formula & symmetry & functional & remark & bulk modulus divided by modulus of rigidity & v$_l$ [km/s] & shear sound velocity [km/s] & average sound velocity [km/s] & characteristic Debye temperature Θ [K] & κ$_{ph}$,min [W m-1 K-1] \\
\hline
La2B3Cl & P-6m2 & r2SCAN & metallic, and in good metals electrons carry most of the heat & 1.53 & 5.19 & 3.07 & 3.40 & 385 & 0.91 \\